DFT results

Formula; System; Method; Remark; Passivation energy relative to N₂ and H₂ molecular reservoirs (negative = exothermic), E_F at midgap of amorphous InGaZnO₄ [eV]; Passivation energy by reaction with NH₃ and release of H₂, negative if exothermic, Fermi level at midgap of amorphous InGaZnO₄ [eV]
an O vacancy with added NH near the interface of amorphous SiO2 on amorphous InGaZnO4 (model 2); 0.4 Å into the amorphous SiO2 from interface 1; r2SCAN; "one site in one model; includes a wider rearrangement of the stack; not checked against measurements"; -1.54; -0.55